Computed values

## Zr7Am2O16 in R-3, No. 148
r2SCAN meta-GGA results
average Bader volume of Am: 19.8 Å³
average Bader volume of Zr: 10.1 Å³
average Bader volume of O: 13.0 Å³

## K3HBr2 in P-3m1
HSE06 hybrid DFT results
computed minimum direct band gap: 5.06 eV
computed band gap in the presence of spin-orbit coupling: 4.60 eV

## In2Ag2ScYLi2 in P-4m2, No. 115
r2SCAN meta-GGA results
enthalpy of formation: -0.43 eV atom⁻¹

## NaZnVO4 in I-4
r2SCAN meta-GGA results
first-neighbor distance r(V–O): 1.71 angstrom
first-neighbor distance r(Zn–O): 1.94 angstrom
first-neighbor distance r(Na–O): 2.34 angstrom